First-principles data

Within HISS, Zn3Al (C2/m, no. 12) (-2% (010) biaxial strain) is found to have a DOS within ~0.2 eV of EF of 0.236 states/eV per atom and a mean Fermi velocity ⟨vF⟩ of 15.04 10⁵ m/s.
Within DFT (LDA), MnIrTe (F-43m, no. 216) is found to have a net magnetic moment μ of 1.33 μ_B/atom.
CdPtNiPb (F-43m, no. 216) was studied in DFT-HSE06 (remark: without LO-TO splitting), where its highest phonon wavenumber at q = 0 (without LO–TO splitting) equals 134 cm⁻¹.
Within HSE03, VCr2 (Fd-3m, no. 227) is found to have a V/N of 12.1 Å³/atom.
Fr2AgAsCl6 (Fm-3m, no. 225) (+2.4% (001) biaxial strain) was studied in DFT-r2SCAN, where its frequency of the lowest Γ-point optical mode (negative values denote imaginary frequencies) equals 29.71 cm⁻¹, its one-third of the trace of the high-frequency dielectric tensor equals 4.375, its mean long-wavelength refractive index equals 2.092 and its birefringence (ne − no) equals 0.079.
SrZrN2 (R-3m, no. 166) (+3.6% (0001) biaxial strain) was studied in DFT-r2SCAN, where its strain energy per atom equals 41.16 meV per atom and its avg. in-plane stress (+ = tension) equals 11.98 GPa.
Within OFR2, HfNbSn (I4mm) is found to have a DOS within ~0.2 eV of EF of 0.928 states/eV per atom and a mean Fermi velocity ⟨vF⟩ of 2.466 10⁵ m/s.
KAgMgSeS (P-1) was studied in DFT-HSE06, where its theoretical band gap equals 2.98 eV.